| Formula | Space group | Method | Poisson's ratio (Hill) | Longitudinal sound velocity v_l (polycrystalline) [km s⁻¹] | Transverse sound velocity v_t of the polycrystalline aggregate [km s⁻¹] | Debye temperature (elastic) [K] | experimental value |
|---|---|---|---|---|---|---|---|
| cubic perovskite cesium cadmium fluoride | Pm-3m | PBEsol | 0.317 | 4.189 | 2.170 | 276.6 | Poisson's ratio 0.307 (perovskite (cubic), 298 K, Hill average from single-crystal constants, ultrasonic pulse), longitudinal speed of sound 4.226 km/s (perovskite (cubic), 298 K, Hill average from single-crystal constants, ultrasonic pulse), Debye temperature 284.2 K (perovskite (cubic), 298 K, from elastic constants, from room-temperature elastic constants, Hill average) |